Calculated properties

amorphous In-Ga-Zn-O (In:Ga:Zn = 3:2:1), In atom (with a share of the trapped electrons; neighbours O at 2.10, 2.16, 2.22 and 2.31 Å; nearest metal In at 2.82 Å; 5.3 Å from the defect) at interstitial H (charge -1; as a hydroxyl; nearest metals In at 2.6 Å, In at 2.7 Å, In at 2.9 Å, In at 2.9 Å and Ga at 3.2 Å)
functional: HSE06 ΔSCF on r²SCAN geometries
remark: not checked against measurements; a learned potential made the glass; it may ionize in a larger cell; metals trap two of the electrons, and in HSE06 such forms are almost never as stable as charge +1; without the cell's charged background, about 0.2 eV higher per unit of positive charge
In 3d XPS binding energy shift vs. the mean over In atoms in the defect-free film: -0.68 eV

Ta at the Σ13 (31-40)[0001] symmetric tilt grain boundary in hcp Ru, substituting on the most compressed Ru site, one solute atom per 0.83 nm²
functional: r²SCAN
remark: this method missed its lab check
segregation energy relative to a substitutional site in bulk Ru (negative = favorable segregation): -0.18 eV

RuTi (Pm-3m), vacancy-mediated Cu diffusion, occupying the Ru lattice site, associated with a missing Ru atom
functional: r²SCAN
Bader charge on Cu in the most stable configuration: -0.79 e
magnetic moment of Cu in the lowest-energy state: 0.0 μ_B
relaxation volume in the lowest-energy state: -3.9 Å3
minimum Cu-Ti distance in the ground state: 2.64 Å
minimum Cu-Ru distance in the ground state: 3.03 Å

gas-phase reaction HfI4 + SiF(OSiH3)3 → HfFI3 + SiI(OSiH3)3, second reactant: a molecular model of a fluoride; surface modeled: silica
functional: ωB97M-V//ωB97X-D3(BJ)
remark: another of the model's groups binds in the highest saddle, which may lie too low
transmission coefficient κ (Eckart tunneling, highest TS, 100 °C): 1
transmission coefficient κ (Eckart tunneling, highest TS, 200 °C): 1
transmission coefficient κ (Eckart tunneling, highest TS, 300 °C): 1
transmission coefficient κ (Eckart tunneling, highest TS, 400 °C): 1

AlN(0001) surface with 75% of the surface Al sites terminated by NH2 and 25% by NH3, band of the N-H stretch of hydrogen-bonded NH3 bonded to Al (the lower in wavenumber of 2 such; 3 modes per cell), simulation cell of 1.0 nm²
functional: r²SCAN+rVV10
remark: the slab has an unscreened polarization field
avg. bond length (stretching bonds): 1.045 Å
axial component of the bond's Cartesian interatomic force constant: 30.1 eV/Å²
hydrogen-bonding distance r(H···N): 1.89 Å

bare silicon (001) wafer surface, 2×1 reconstructed, reaction SiH3CH3(g) → SiH2CH3* + H* (dissociative adsorption; SiH2CH3 goes to the Ge atom and H to the Si atom) at the two atoms of one dimer (bare Si and bare Ge), surface supercell of 2.36 nm²
functional: HSE06-D3(BJ)//r²SCAN+rVV10
remark: r2SCAN+rVV10 missed its lab check on barriers
activation barrier relative to the adsorbed state: 0.50 eV
apparent barrier referenced to separated reactants: -0.28 eV
reverse activation barrier Ea(rev): 1.84 eV
overall energy barrier (largest rise from any state to a later one): 0.50 eV

S-for-Se substitution in suspended single-layer penta-PdSe2
functional: rev-vdW-DF2
remark: a lower bound, as the guest's own compounds aren't counted; not checked against measurements
neutral-state formation energy at Se-rich chemical potentials, with alpha-phase sulfur as the S source: -0.05 eV
neutral-state formation energy at Pd-rich chemical potentials, with alpha-phase sulfur as the S source: -0.24 eV

In-Ga-O in the amorphous phase (In:Ga at. ratio 1:1), In atom (bonded to 4 O; to 5 O without the defect; 3.89 Å from the defect) at an O vacancy holding one H (charge -1; as H on metal; the missing O was bonded to 1 In and 2 Ga; nearest metals In at 1.5 Å, Ga at 1.7 Å, Ga at 2.7 Å, Ga at 3.5 Å and In at 3.7 Å)
functional: LAK on r²SCAN geometries
remark: such values missed their lab check, which had only other elements; a learned potential made the glass; metals trap two of the electrons, and in HSE06 such forms are almost never as stable as charge +1
¹¹⁵In NQCC (C_Q): 266 MHz

uncovered monoclinic ZrO2 (-111), reaction Zr* + Htfac(g) → Zr(tfac)* + H* (on O) (tfac = trifluoroacetylacetonate) at a top Zr atom (originally bonded to 6 O), cell area 1.33 nm²
functional: r²SCAN+rVV10
remark: not checked against measurements
reaction energy of ligand uptake: -2.80 eV

zircon-type ZrSiO4, vacancy on the O sublattice adjacent to a H interstitial, energetically preferred configuration in each charge state
functional: r²SCAN
remark: one charge would lose its carrier to a band; not checked against measurements
(2−/3−) triple acceptor level above the valence band: 5.33 eV
dε(-2/-3)/dP, referenced to the VBM: 22 meV/GPa
∂(E_CBM − ε(-2/-3))/∂P: 6 meV/GPa

bare RuAl (110) substrate, surface Ru atom (bonded to H, 6 Al and 4 Ru, and to C and Pt of the adsorbate; 0.2 Å above the adsorbate-free surface's top heavy atom) beside reacted Pt(MeCp)Me3 (split into C8H12Pt (on Al and Ru), CH3 (on Al and Ru) and H (on Ru)), coverage = 1.00/nm2
functional: r²SCAN on r²SCAN+rVV10 geometries
remark: other products may be lower
Ru Bader charge (ground state): -1.09 e
atoms-in-molecules (AIM) charge on Ru with the core vacancy present and its charge counted: -1.08 e

Mo(CH3NCH2)(N(CH3)2) adsorbed on Si-terminated Mo5Si3(110)
functional: optB88-vdW//rev-vdW-DF2
remark: the same calculation in rev-vdW-DF2 missed its lab check
formation energy relative to Mo(s), CH4(g), NH3(g) and H2(g): 2.70 eV

glassy In2O3, O atom (neighbours In at 2.11 Å (which has 6 O), In at 2.11 Å (6 O), In at 2.16 Å (6 O), In at 2.35 Å (6 O)), sample 4, generated by quenching, no defect introduced, smeared by 1 eV, energy axis anchored to the peak position measured for ZnO
functional: r²SCAN with a full core hole
remark: not checked against measurements; a learned potential made the glass
O K-edge absorption cross section at the 1st of 2 peaks: 1.08 Mb
peak absorption cross section at the oxygen K edge (2nd peak out of 2): 0.93 Mb

abstraction reaction ScBr3 + SiH3 → ScBr2 + SiH3Br in the gas phase
functional: PW6B95-D3(BJ)//ωB97X-D3(BJ)
remark: the same calculation in ωB97M-V missed its lab check on activation energies; the saddle lies below the separated products
ΔH‡(298 K) relative to separated reactants on the doublet surface: -40.7 kJ/mol

Sr-substituted polar orthorhombic Hf0.5Zr0.5O2 with Sr on 6.25% of cation sites and 3.12% of the O sites vacant to compensate it, (111) film, +2% epitaxial strain, one Hf15Zr15Sr2O62 SQS supercell
functional: r²SCAN+rVV10
mean BEC of Sr: 2.62 e
mean BEC of Hf: 5.20 e
mean BEC of Zr: 5.26 e
mean BEC of O: -2.61 e

the gas-phase reaction GaH2(hmds) → GaH + SiMe3(NHSiMe3), hmds: bis(trimethylsilyl)amido
functional: ωB97M-V//PBE0-D3(BJ)
remark: not checked against measurements
reaction enthalpy ΔHr at T = 298 K: 107.2 kJ/mol
reaction free energy at 298 K and 1 bar: 63 kJ/mol
reaction free energy at 500 K and 1 bar: 33 kJ/mol
reaction free energy at 700 K and 1 bar: 3 kJ/mol

gaseous CoI(CO), name: carbonyliodocobalt
functional: ωB97M-V//ωB97X-D3(BJ)
multiplicity of the most stable spin state: 3

clean Si(001)-2×1, with its top layer of Ge, reaction Pb (adatom) + Ge (top layer) → Pb (top layer) + Ge (adatom) (incorporation of an adatom), simulation cell of area 2.36 nm²
functional: r²SCAN+rVV10
remark: not checked against measurements
incorporation energy (negative if favourable): 0.35 eV

Al5Mo (R-3c), randomly located molybdenum vacancy defects (V_Mo), 38% of Mo sites, equivalent to 6.2 per 100 total lattice sites, no thermal vibrations, isotropic average
functional: r²SCAN + Kubo-Greenwood on PBEsol geometries
remark: not checked against measurements
residual electrical resistivity: 146 μΩ·cm
specific residual resistivity of the defects ρ0/c: 23 μΩ cm per % of sites

Mo(100) surface carrying 5.1 adsorbed nitrogen atoms per nm², with no termination before adsorption, cell area 0.79 nm²
functional: r²SCAN+rVV10
remark: from a provisional projection; r2SCAN+rVV10's magnetism here may be an artefact
mean N-Mo ICOHP for added nitrogen bonded to 5 Mo: -3.23 eV
ICOBI_avg (N–Mo) for added N with 5 N–Mo bonds: 0.50

gaseous Zn(OH)(iPr-amd), name: (N,N'-diisopropylacetamidinato)(hydroxo)zinc
functional: ωB97X-D3(BJ)
zero-point energy EZP: 7.035 eV

gas-phase dissociative electron attachment e⁻ + AlH2(SiMe3) → AlH2 + SiMe3⁻
functional: r²SCAN-D4//ωB97X-D3(BJ)
remark: not checked against measurements
thermodynamic threshold energy at 0 K: 1.99 eV

gaseous PdMe2, name: dimethylpalladium
functional: ωB97M-V//ωB97X-D3(BJ)
remark: not checked against measurements; spin-contaminated
anion vertical detachment energy: 2.47 eV

one Br atom on free-standing graphene with a six-atom hole (one ring) whose 6 rim atoms are replaced by O
functional: transition-state theory on RPBE-D3(0) on r²SCAN+rVV10 geometries
remark: not checked against measurements; the atom probably desorbs more easily than it passes; rough, by a factor of ten or more; no tunnelling
base-10 logarithm of the through-sheet barrier-crossing rate in s⁻¹ (from the landing position, 25 °C): -15.1
base-10 logarithm of the through-sheet barrier-crossing rate in s⁻¹ (from the landing position, 400 °C): -0.2